{"formula": "O vacancy with 2 La in place of 2 Hf beside it near the interface of orthorhombic HfO2(100) on amorphous SiO2", "case": "d = 0.3 Å from interface 1, in the o-HfO2 region", "xc": "HISS", "remark": "one site in one model; a metastable level in HSE06; involves a charge at which the stack's own anions bond to each other; the same calculation in HSE06 missed its lab check", "transition level above valence band of orthorhombic HfO2 (+2/+1) [eV]": 2.05}